Simulation summary

| formula | system | functional | remark | ⁴⁷Ti quadrupolar coupling constant [MHz] |
|---|---|---|---|---|
| rutile TiO2 | interstitial H atom, charge 0, spin 1/2, about C1 symmetry, nucleus: Ti with 6 O at 1.97 to 2.12 Å, with the most spin | DD-PBE0 on HSE06 geometries | not checked against measurements | 20.0 |